Simulation summary

BaMg₂(PO₄)₂ in R3̄, #148 / r2SCAN meta-GGA / formation energy from the elements: -2.97 eV per atom
Gd₃Ni₂ in Cmcm, #63 / DFT (PBE) / formation energy from the elements: -0.25 eV per atom
BiNbSiO₆ in P312, #149 / r2SCAN meta-GGA / formation energy from the elements: -2.42 eV per atom
FeNi₃Be₃Si in R3, #146 / DFT (PBEsol) / formation energy from the elements: -0.35 eV per atom